First-principles data

Formula, Symmetry, System, Method, Remark, Result
Pb₂Sn₃Si₃, "P3m1, #156", ε_biax = +0.5% in the (101̄0) plane, r²SCAN, "doubtful: differences from other cells or methods may come from unequal k-meshes, smearings or other settings", lowest zone-centre optic mode frequency (negative when imaginary) 31.57 1/cm
ZrTiCGe, "P6̄m2, #187", -, HSE, -, lowest zone-centre optic mode frequency (negative when imaginary) 89.69 1/cm
Al₂HgSe₂, "C2/m, #12", -, SevenNet-0 (machine-learned potential), doubtful: it relaxed to a cell whose proportions differ from the given one's by over 8%, average volume per atom 31.0 Å³ per atom
Al₂Ni, "Fm3̄m, #225", -, r²SCAN+rVV10, -, average volume per atom 14.9 Å³ per atom
W10CuAg, Immm, -, HISS, -, average volume per atom 15.7 Å³ per atom
CaAgCuSi2, I-4m2, -, GGA-PBEsol, without LO-TO splitting, ω_max(Γ) 439 1/cm
Ca₄TeSe₃, "R3̄m, #166", -, GGA-PBEsol, -, C13 32.30 GPa; C33 81.75 GPa; C44 39.51 GPa; Voigt-Reuss-Hill Poisson ratio ν_VRH 0.230; v_L (polycrystal) 4.732 km s⁻¹; polycrystalline transverse sound velocity 2.802 km s⁻¹
TiZrTe₄Br₄, "C2, #5", -, rev-vdW-DF2, without LO-TO splitting, ω_max(Γ) 250 1/cm